First-principles data

compound, case, theory, remark, result
gaseous Ag(dmae), name: (2-dimethylaminoethoxo)silver, binary-encounter-Bethe (BEB) theory on G0W0 levels//ωB97X-D3(BJ), not checked against measurements, "electron-impact ionization rate coefficient (Maxwellian electrons, kT = 2 eV) 1e-15 m³/s; electron-impact ionization rate coefficient (Maxwellian electrons, kT = 3 eV) 6.3e-15 m³/s; electron-impact ionization rate coefficient (Maxwellian electrons, kT = 5 eV) 3.4e-14 m³/s; electron-impact ionization rate coefficient (Maxwellian electrons, kT = 10 eV) 1.6e-13 m³/s"
gaseous TiCpMe3, name: (cyclopentadienyl)trimethyltitanium, binary-encounter-Bethe (BEB) theory on G0W0 levels//ωB97X-D3(BJ), not checked against measurements, "electron-impact ionization rate coefficient (Maxwellian electrons, kT = 2 eV) 9.6e-16 m³/s; electron-impact ionization rate coefficient (Maxwellian electrons, kT = 3 eV) 6.9e-15 m³/s; electron-impact ionization rate coefficient (Maxwellian electrons, kT = 5 eV) 4.1e-14 m³/s; electron-impact ionization rate coefficient (Maxwellian electrons, kT = 10 eV) 2e-13 m³/s"
gaseous ZnCp, name: (cyclopentadienyl)zinc, binary-encounter-Bethe (BEB) theory on G0W0 levels//ωB97X-D3(BJ), not checked against measurements, "electron-impact ionization rate coefficient (Maxwellian electrons, kT = 2 eV) 9.1e-16 m³/s; electron-impact ionization rate coefficient (Maxwellian electrons, kT = 3 eV) 5.3e-15 m³/s; electron-impact ionization rate coefficient (Maxwellian electrons, kT = 5 eV) 2.6e-14 m³/s; electron-impact ionization rate coefficient (Maxwellian electrons, kT = 10 eV) 1.2e-13 m³/s"
gaseous ZnMe(NHtBu), name: (tert-butylamido)(methyl)zinc, binary-encounter-Bethe (BEB) theory on G0W0 levels//ωB97X-D3(BJ), not checked against measurements, "electron-impact ionization rate coefficient (Maxwellian electrons, kT = 2 eV) 5.9e-16 m³/s; electron-impact ionization rate coefficient (Maxwellian electrons, kT = 3 eV) 4.3e-15 m³/s; electron-impact ionization rate coefficient (Maxwellian electrons, kT = 5 eV) 2.7e-14 m³/s; electron-impact ionization rate coefficient (Maxwellian electrons, kT = 10 eV) 1.4e-13 m³/s"
gaseous SeBr, name: selenium monobromide, binary-encounter-Bethe (BEB) theory on G0W0 levels//ωB97X-D3(BJ), not checked against measurements, "electron-impact ionization rate coefficient (Maxwellian electrons, kT = 2 eV) 4.2e-16 m³/s; electron-impact ionization rate coefficient (Maxwellian electrons, kT = 3 eV) 3e-15 m³/s; electron-impact ionization rate coefficient (Maxwellian electrons, kT = 5 eV) 1.7e-14 m³/s; electron-impact ionization rate coefficient (Maxwellian electrons, kT = 10 eV) 7.6e-14 m³/s"
gaseous TiF2(NH3), name: amminedifluorotitanium, binary-encounter-Bethe (BEB) theory on G0W0 levels//ωB97X-D3(BJ), not checked against measurements, "electron-impact ionization rate coefficient (Maxwellian electrons, kT = 2 eV) 6.8e-16 m³/s; electron-impact ionization rate coefficient (Maxwellian electrons, kT = 3 eV) 3.2e-15 m³/s; electron-impact ionization rate coefficient (Maxwellian electrons, kT = 5 eV) 1.5e-14 m³/s; electron-impact ionization rate coefficient (Maxwellian electrons, kT = 10 eV) 6.5e-14 m³/s"
gaseous BF2Br, name: bromodifluoroborane, binary-encounter-Bethe (BEB) theory on G0W0 levels//ωB97X-D3(BJ), not checked against measurements, "electron-impact ionization rate coefficient (Maxwellian electrons, kT = 2 eV) 9.1e-17 m³/s; electron-impact ionization rate coefficient (Maxwellian electrons, kT = 3 eV) 9.4e-16 m³/s; electron-impact ionization rate coefficient (Maxwellian electrons, kT = 5 eV) 7.3e-15 m³/s; electron-impact ionization rate coefficient (Maxwellian electrons, kT = 10 eV) 4.4e-14 m³/s"
gaseous SiI(NMe2)3, name: tris(dimethylamino)iodosilane, binary-encounter-Bethe (BEB) theory on Hartree-Fock orbitals with an ωB97M-V threshold, not checked against measurements, "electron-impact ionization rate coefficient (Maxwellian electrons, kT = 2 eV) 1.1e-15 m³/s; electron-impact ionization rate coefficient (Maxwellian electrons, kT = 3 eV) 7.6e-15 m³/s; electron-impact ionization rate coefficient (Maxwellian electrons, kT = 5 eV) 4.4e-14 m³/s"
gaseous Sb(CF3)3, name: tris(trifluoromethyl)antimony, binary-encounter-Bethe (BEB) theory on G0W0 levels//ωB97X-D3(BJ), not checked against measurements, "electron-impact ionization rate coefficient (Maxwellian electrons, kT = 2 eV) 1.1e-16 m³/s; electron-impact ionization rate coefficient (Maxwellian electrons, kT = 3 eV) 1.2e-15 m³/s; electron-impact ionization rate coefficient (Maxwellian electrons, kT = 5 eV) 1.1e-14 m³/s; electron-impact ionization rate coefficient (Maxwellian electrons, kT = 10 eV) 8.1e-14 m³/s"
gaseous HfF3(NMe2), name: (dimethylamido)trifluorohafnium, binary-encounter-Bethe (BEB) theory on G0W0 levels//ωB97X-D3(BJ), not checked against measurements, "electron-impact ionization rate coefficient (Maxwellian electrons, kT = 2 eV) 2.2e-16 m³/s; electron-impact ionization rate coefficient (Maxwellian electrons, kT = 3 eV) 1.9e-15 m³/s; electron-impact ionization rate coefficient (Maxwellian electrons, kT = 5 eV) 1.4e-14 m³/s; electron-impact ionization rate coefficient (Maxwellian electrons, kT = 10 eV) 8.6e-14 m³/s"
gaseous SbH2(NEtMe), name: (ethylmethylamido)dihydridoantimony, binary-encounter-Bethe (BEB) theory on G0W0 levels//ωB97X-D3(BJ), not checked against measurements, "electron-impact ionization rate coefficient (Maxwellian electrons, kT = 2 eV) 6.5e-16 m³/s; electron-impact ionization rate coefficient (Maxwellian electrons, kT = 3 eV) 4.6e-15 m³/s; electron-impact ionization rate coefficient (Maxwellian electrons, kT = 5 eV) 2.7e-14 m³/s; electron-impact ionization rate coefficient (Maxwellian electrons, kT = 10 eV) 1.3e-13 m³/s"
gaseous TaO2, name: tantalum dioxide, binary-encounter-Bethe (BEB) theory on G0W0 levels//ωB97X-D3(BJ), not checked against measurements, "electron-impact ionization rate coefficient (Maxwellian electrons, kT = 2 eV) 3e-16 m³/s; electron-impact ionization rate coefficient (Maxwellian electrons, kT = 3 eV) 2.2e-15 m³/s; electron-impact ionization rate coefficient (Maxwellian electrons, kT = 5 eV) 1.3e-14 m³/s; electron-impact ionization rate coefficient (Maxwellian electrons, kT = 10 eV) 6.2e-14 m³/s"
gaseous GeMeF3, name: trifluoro(methyl)germane, binary-encounter-Bethe (BEB) theory on G0W0 levels//ωB97X-D3(BJ), not checked against measurements, "electron-impact ionization rate coefficient (Maxwellian electrons, kT = 2 eV) 2.9e-17 m³/s; electron-impact ionization rate coefficient (Maxwellian electrons, kT = 3 eV) 4.8e-16 m³/s; electron-impact ionization rate coefficient (Maxwellian electrons, kT = 5 eV) 5.3e-15 m³/s; electron-impact ionization rate coefficient (Maxwellian electrons, kT = 10 eV) 4.1e-14 m³/s"
gaseous SiBrI3, name: bromotriiodosilane, binary-encounter-Bethe (BEB) theory on G0W0 levels//ωB97X-D3(BJ), not checked against measurements, "electron-impact ionization rate coefficient (Maxwellian electrons, kT = 2 eV) 1.1e-15 m³/s; electron-impact ionization rate coefficient (Maxwellian electrons, kT = 3 eV) 8.2e-15 m³/s; electron-impact ionization rate coefficient (Maxwellian electrons, kT = 5 eV) 4.7e-14 m³/s; electron-impact ionization rate coefficient (Maxwellian electrons, kT = 10 eV) 2.1e-13 m³/s"
gaseous BiH3, name: bismuth trihydride, binary-encounter-Bethe (BEB) theory on G0W0 levels//ωB97X-D3(BJ), not checked against measurements, "electron-impact ionization rate coefficient (Maxwellian electrons, kT = 2 eV) 2.9e-16 m³/s; electron-impact ionization rate coefficient (Maxwellian electrons, kT = 3 eV) 2.3e-15 m³/s; electron-impact ionization rate coefficient (Maxwellian electrons, kT = 5 eV) 1.3e-14 m³/s; electron-impact ionization rate coefficient (Maxwellian electrons, kT = 10 eV) 5.9e-14 m³/s"
gaseous InClBr, name: bromochloroindium, binary-encounter-Bethe (BEB) theory on G0W0 levels//ωB97X-D3(BJ), not checked against measurements, "electron-impact ionization rate coefficient (Maxwellian electrons, kT = 2 eV) 4.3e-16 m³/s; electron-impact ionization rate coefficient (Maxwellian electrons, kT = 3 eV) 3.4e-15 m³/s; electron-impact ionization rate coefficient (Maxwellian electrons, kT = 5 eV) 2.1e-14 m³/s; electron-impact ionization rate coefficient (Maxwellian electrons, kT = 10 eV) 9.6e-14 m³/s"